gaseous MoS⁻ (sextet, anion of: molybdenum monosulfide) was studied in ωB97X-D3(BJ), where its ZPVE equals 0.029 eV and its harmonic vibrational frequency equals 463 1/cm. An O vacancy holding one H (charge 0; as H on metal; the missing O was bonded to 1 In, 1 Ga and 1 Zn; nearest metals In at 1.8 Å, Zn at 2.0 Å, Ga at 2.3 Å, In at 3.7 Å and Zn at 4.1 Å) in InGaZnO4 in a low-density amorphous state at 4.75 g/cm³ was studied in HSE06 (remark: not checked against measurements; a learned potential made the glass), where its energy measured from the midpoint of the two neighbouring charge states' energies (never thermodynamically stable if positive) equals 0.34 eV. the gas-phase reaction CrO2(NMe2)2 → CrO2(NMe2) + NMe2 was studied in a collision-limit estimate on r2SCAN-D4//PBE0-D3(BJ) (remark: not checked against measurements), where its upper limit of log10 k∞ (k∞ in s⁻¹) at 200 °C equals -7.3, its upper limit of log10 k∞ (k∞ in s⁻¹) at 300 °C equals -2.5 and its upper limit of log10 k∞ (k∞ in s⁻¹) at 400 °C equals 0.8. amorphous indium gallium oxide (In:Ga = 1:5 in atomic ratio) with interstitial oxygen (at the position where it settles into a peroxide moiety at charge 0, one O bridging Ga atoms at 1.91 and 2.07 Å, the other bridging Ga atoms at 1.98 and 2.29 Å) was studied in DD-PBE0 (remark: a learned potential made the glass; not checked against measurements, and a related check on crystals missed; a single hole may be bound too weakly; one site in one model), where its (0/-1) CTL below the CBM equals 1.40 eV, its (-1/-2) CTL below the CBM equals 1.86 eV, its acceptor ionization energy (0/-1) equals 2.98 eV and its (-1/-2) CTL above the VBM equals 2.52 eV. Ge-substituted Pca2₁ Hf0.5Zr0.5O2, 6.25% of cation sites ((001)-oriented film at -1% epitaxial strain, biaxial, one Hf15Zr15Ge2O64 special quasirandom structure, uniform switching through the t-phase) was studied in r2SCAN (remark: not checked against measurements), where its energy barrier for polarization reversal equals 37.5 meV per formula unit, its reaction energy of polarization switching, E_final − E_initial, without dopant rearrangement equals 10.4 meV per formula unit and its spontaneous polarization Ps (half the switched charge along c) equals 46.4 μC cm⁻². An O atom (neighbours In at 2.13 Å (which has 6 O), In at 2.16 Å (6 O), In at 2.17 Å (6 O), In at 2.35 Å (6 O); 2.87 Å from the defect) at interstitial H (charge -1; as H on metal; nearest metals In at 1.8 Å, In at 2.2 Å, In at 2.5 Å, In at 3.0 Å and In at 3.2 Å) in amorphous indium-gallium oxide (2:1 In:Ga) was studied in HSE06 on r2SCAN geometries (remark: such values missed their lab check; a learned potential made the glass; usually not the lowest form at this charge; includes a lasting rearrangement of the glass), where its electric quadrupole coupling constant C_Q of the O-17 nucleus equals 2.56 MHz and its EFG asymmetry parameter η equals 0.88. epsilon1-Cu3Ge (r²SCAN meta-GGA geometry, axes labelled b, c, a from longest to shortest) was studied in HSE06 + Boltzmann transport with a constant relaxation time (remark: the same calculation in r2SCAN missed its lab check on Hall coefficients for a constant mean free path), where its ordinary RH (B ∥ a, B → 0, 295 K) equals 0.904 ×10⁻¹⁰ m³/C, its ordinary low-field Hall coefficient RH for B ∥ b at 295 K (negative for electrons) equals 0.254 ×10⁻¹⁰ m³/C, its low-field ordinary Hall coeff. (295 K, B ∥ c, n-type negative) equals 1.07 ×10⁻¹⁰ m³/C and its ordinary ⟨RH⟩ (295 K, B → 0, orientation average) equals 0.741 ×10⁻¹⁰ m³/C. Within ωB97X-D3(BJ), the gas-phase protolysis WCl5 + N2H4 → W(NH2NH)Cl4 + HCl is found to have a transition-state entropy at 298 K and 1 bar (relative to the separated reactants, doublet path, step 1 of 2) of -193.5 J/(mol K) and a zero-point contribution to the transition-state enthalpy (relative to the separated reactants, doublet path, step 1 of 2) of 7.7 kJ/mol.